Simulation summary

At the r2SCAN meta-GGA level, Zr2TcCo in Fm-3m shows an energy of formation of -0.39 eV/atom.
According to r2SCAN meta-GGA, cubic Ga3SeS3 in I-43m, cubic has a net moment of 0.00 μB/atom.